Calculated properties

Co2PdTe6 (#162) / r2SCAN+rVV10 / stiffness matrix element C11 126 GPa / stiffness matrix element C12 62.2 GPa / stiffness matrix element C13 35.3 GPa / stiffness matrix element C33 58.1 GPa / stiffness matrix element C44 21.6 GPa / stiffness matrix element C15 10.8 GPa
Y5ScSe6 (#12) / r2SCAN meta-GGA / stiffness matrix element C44 67.0 GPa / stiffness matrix element C55 65.7 GPa / stiffness matrix element C66 42.0 GPa / stiffness matrix element C15 -33.8 GPa / stiffness matrix element C25 34.0 GPa / stiffness matrix element C35 0.3 GPa
Ca2PtIn3 (#194) / r2SCAN meta-GGA / stiffness matrix element C11 108 GPa / stiffness matrix element C12 43.5 GPa / stiffness matrix element C13 40.5 GPa / stiffness matrix element C33 145 GPa / stiffness matrix element C44 44.5 GPa
Mg6PdSn (#123) / r2SCAN meta-GGA / stiffness matrix element C11 86.1 GPa / stiffness matrix element C12 33.7 GPa / stiffness matrix element C13 47.0 GPa / stiffness matrix element C33 73.1 GPa / stiffness matrix element C44 33.3 GPa / stiffness matrix element C66 34.8 GPa